crystal, space group, theory, mean density of states in a window of roughly ±0.4 eV centred on E_F [states/eV per atom]
Sc4SbTe3, "C2/m, monoclinic", r2SCAN meta-GGA, 0.685